Calculations on monoclinic C$_8$H$_{12}$N$_2$O$_8$Zn (space group P2$_1$/c, monoclinic) with r2SCAN+rVV10 shifted to the HSE06 gap yield a n$_∞$ of 1.73, an ε$_{inf}$ of 3.00, a RI at 589 nm of 1.78, a long-wavelength birefringence of 0.298, an optical anisotropy Δn (589 nm) of 0.332 and an Abbe value of 21.
Calculations on tetragonal Zr$_4$In$_2$N (space group I4$_1$/amd, tetragonal) with r²SCAN yield a ħω_p (intraband, unscreened) of 1.91 eV, a smallest principal Drude plasma energy ħω_p of 1.81 eV, a lowest bulk plasmon energy of 14.92 eV, a solar-weighted absorptance of an optically thick sample of 45 %, a daylight transmission at 10 nm thickness of 20 % and a hyperbolic spectral bandwidth Δ(ħω) of 0.00 eV.
With r²SCAN, we obtain for rhombohedral La$_3$Y$_2$ (space group R$\bar{3}$m, rhombohedral) a shear modulus of 20.7 GPa, a tensile modulus of 49.8 GPa, a Poisson's ratio of 0.20, a mass per unit volume of 5.44 g/cm3, an inverse volume compressibility of 28.0 GPa and a universal anisotropy factor A$_U$ of 1.3.
Calculations on Na2MnPuSe4 (space group P2/m) with r²SCAN yield a theoretical energy gap for the semiconducting spin direction of 2.39 eV.
With r2SCAN+rVV10, we obtain for rhombohedral Ho$_7$FeI$_{12}$ (space group R$\bar{3}$, rhombohedral) a m$_e$* in the ab plane of 7.3 m₀ and an electron effective mass along c of 2.4 m₀.
Calculations on orthorhombic Y$_4$NiSe$_3$ (space group Cmmm, orthorhombic) with r²SCAN yield a 44 component of the elastic stiffness tensor in Voigt notation of 30.8 GPa, a 55 component of the elastic stiffness tensor in Voigt notation of 64.4 GPa and a 66 component of the elastic stiffness tensor in Voigt notation of 36.1 GPa.
With r²SCAN, we obtain for NbFeRuPt (space group Pmmm) an electronic DOS at the Fermi energy of 0.46 per eV per atom.
With r²SCAN, we obtain for monoclinic Pd$_3$SnSb$_2$ (space group P2$_1$/m, monoclinic) a σ$_{abs}$/V for a small spherical nanoparticle in water at λ = 400–700 nm of 18 μm²/μm³ and a σ$_{abs}$/V for a small spherical nanoparticle in water at λ = 700–1350 nm of 4.5 μm²/μm³.
Calculations on trigonal Ga$_2$Al$_4$O$_9$ (space group P$\bar{3}$c1, trigonal) with r2SCAN + spin-orbit coupling yield a spin splitting ΔE$_{VB}$ of 0.00 meV, a spin-splitting parameter α of the valence band of 0.00 eV Å, a magnitude of the conduction-band spin splitting of 0.00 meV and a SOC-induced spin-splitting parameter α (conduction band) of 0.00 eV Å.
Calculations on SrLaPd2As2 (space group P-3m1) with r²SCAN yield an interband ε$_2$ at 0.5 eV of 20, an interband ε$_2$ at 0.75 eV of 13, an interband ε$_2$ at 1 eV of 7.3, an interband ε$_2$ at 1.25 eV of 5.4, an interband ε$_2$ at 1.5 eV of 11 and an interband ε$_2$ at 2 eV of 8.7.
With r²SCAN, we obtain for CaZr2Pd3 (space group P4/mmm) a σ$_{abs}$/V for a small spherical nanoparticle in water at λ = 400–700 nm of 24 μm²/μm³ and a σ$_{abs}$/V for a small spherical nanoparticle in water at λ = 700–1350 nm of 7.3 μm²/μm³.
With r²SCAN, we obtain for Cu4GaGe (space group Imma) a closest Cu–Ge contact distance of 2.45 Å, a closest Cu–Ga contact distance of 2.52 Å and a Cu–Cu nearest-neighbor distance of 2.54 Å.
Calculations on Li7MnN4 (space group P42/nmc) with r2SCAN shifted to the HSE06 gap yield a n(E ⊥ c) at 589 nm of 2.51 and a RI at 589 nm (along c) of 2.36.
Calculations on CeTcH4 (space group Ama2) with r2SCAN shifted to the HSE06 gap yield a theoretical absorption edge offset above E$_g$ of 0.34 eV, a threshold energy for direct absorption of 10 per micrometer of 2.21 eV, an optical absorption coefficient for vertical transitions at a wavelength of 589 nm of 0.00 per μm and an ideal PCE at 0.5 μm absorber thickness (direct transitions only) of 16.4 %.
Calculations on C12H18Cl4N2OZn (space group P-1) with r2SCAN+rVV10 shifted to the HSE06 gap yield a refractive index at 589 nm in a direction 20° from the a axis of 1.60, a n(589 nm) at 15° from c of 1.82 and a 589 nm refractive index along an indicatrix axis inclined at 26° to b of 1.83.
With r²SCAN, we obtain for Ti3Fe4Zn (space group P4/mmm) a reflectance at a wavelength of 450 nm of 48 %, a reflectance at a wavelength of 550 nm of 49 %, a reflectance at a wavelength of 633 nm of 48 % and a reflectance at a wavelength of 650 nm of 48 %.
With r²SCAN, we obtain for tetragonal Sc$_4$Rh (space group I4/m, tetragonal) a closest Sc–Rh contact distance of 2.77 Å.
Calculations on tetragonal K$_4$AuO$_4$ (space group I4/m, tetragonal) with r²SCAN yield an average Bader volume per K atom of 19.6 Å^3, an average Bader volume per Au atom of 22.1 Å^3 and an average Bader volume per O atom of 16.2 Å^3.
Calculations on FrLiCm2O4 (space group Cmcm) with r²SCAN yield a principal EFG component V$_{zz}$ at the Fr site of 22.7 ×10²¹ V/m², a (V$_{xx}$ − V$_{yy}$)/V$_{zz}$ at the Fr site of 0.50, a principal EFG component V$_{zz}$ at the Li site of 0.23 ×10²¹ V/m², a (V$_{xx}$ − V$_{yy}$)/V$_{zz}$ at the Li site of 0.20, an absolute value of the nuclear quadrupole coupling constant of lithium of 0.218 MHz and a highest Li NQR frequency of 0.110 MHz.
Calculations on C14H18N12NiO8 (space group P-1) with HSE06 yield a theoretical electronic band gap of 3.67 eV.
With r2SCAN+U shifted to the HSE06 gap, we obtain for orthorhombic SrMnB$_2$O$_5$ (space group Pbca, orthorhombic) a threshold energy for direct absorption of 1 per micrometer of 5.91 eV, a theoretical absorption edge offset above E$_g$ of 0.72 eV, a threshold energy for direct absorption of 10 per micrometer of 6.31 eV, an optical absorption coefficient for vertical transitions at a wavelength of 589 nm of 0.00 per μm and an ideal PCE at 0.5 μm absorber thickness (direct transitions only) of 0.0 %.
With r²SCAN, we obtain for Co5PtAl6 (space group Cmmm) an average Co Bader charge of -1.80 e, an average Pt Bader charge of -3.05 e and an average Al Bader charge of 2.01 e.
With r²SCAN, we obtain for orthorhombic LaIrCd (space group Cmcm, orthorhombic) a bandgap calculated with spin–orbit coupling (SOC) of 0.00 eV.
With r2SCAN+rVV10, we obtain for Sb2OSeS (space group C2/m, No. 12) a 46 component of the elastic stiffness tensor in Voigt notation of -7.7 GPa.
With r²SCAN, we obtain for Ca3Au2Bi (space group P-3m1) a (ρλ)_max (worst transport axis) of 64.5 ×10⁻¹⁶ Ω m².
Calculations on BaPtGa4 (space group Pmma) with r²SCAN yield a principal EFG component V$_{zz}$ at the Ba site of -6.06 ×10²¹ V/m², a (V$_{xx}$ − V$_{yy}$)/V$_{zz}$ at the Ba site of 0.58, an absolute value of the nuclear quadrupole coupling constant of barium of 34.6 MHz and a highest Ba NQR frequency of 18.3 MHz.
With r²SCAN, we obtain for orthorhombic (H$_3$O)LiSO$_4$ (space group Pna2$_1$, orthorhombic) an effective hole mass along the crystallographic c axis of 3.8 m₀.
With HSE06, we obtain for monoclinic C$_9$H$_8$Br$_2$O (space group P2$_1$/c, monoclinic) a theoretical direct band gap of 5.00 eV and a bandgap calculated with spin–orbit coupling (SOC) of 4.77 eV.
Calculations on C12H13CuN3O6 (space group P-1) with r2SCAN+rVV10 shifted to the HSE06 gap yield a refractive index at 589 nm in a direction 30° from the a axis of 1.61, a 589 nm refractive index along an indicatrix axis inclined at 31° to b of 1.95 and a n(589 nm) at 14° from c of 2.71.
Calculations on tetragonal CaPtAu$_2$ (space group P4/mmm, tetragonal) with r²SCAN yield a ħω_p (intraband, unscreened) of 4.93 eV, a smallest principal Drude plasma energy ħω_p of 4.28 eV, a lowest bulk plasmon energy of 11.36 eV, a −ε′/ε″ (633 nm) of 0.68, a solar-weighted absorptance of an optically thick sample of 35 % and a daylight transmission at 10 nm thickness of 29 %.
Calculations on Ag3(AsO4)2 (space group P21/c) with r²SCAN yield a theoretical direct band gap of 0.45 eV.
With r²SCAN, we obtain for cubic YRh$_4$Sn (space group F$\bar{4}$3m, cubic) a N(E$_F$) with SOC of 0.81 per eV per atom.